When the In–Te complex (InSi–TeSi) in c-silicon (charge 0, spin 1/2, about C3v symmetry, nucleus: Si with 4 Si at 2.36 Å, 4.48 Å from the atom with the most spin, mean of 3 alike) is calculated with PBEsol on HSE06 geometries (remark: the cell is far too small for this state; the isotropic part lacks core polarization), the ²⁹Si a_iso is -24.1 MHz and the ²⁹Si dipolar hyperfine coupling T (A∥ = a_iso + 2T) is 0.04 MHz. When the P–vacancy complex (PSi–VSi) in 3C-silicon carbide in F-43m (3C polytype, charge -1, spin 1, about Cs symmetry, nucleus: Si with 4 C at 1.82 to 1.91 Å, 3.67 Å from the atom with the most spin) is calculated with r²SCAN on HSE06 geometries (remark: the isotropic part lacks core polarization), the ²⁹Si a_iso is 12.2 MHz and the ²⁹Si dipolar hyperfine coupling T (A∥ = a_iso + 2T) is 0.10 MHz.